a Zn vacancy near the interface of amorphous Al2O3 on ZnO(11-20), 2.3 Å into the ZnO from interface 1 | TASK (remark: one site in one model; one charge is only metastable; the defect moves or rebonds away from this site; the same calculation in HSE06 missed its lab check) | transition level above valence band of ZnO (+2/+1) -0.53 eV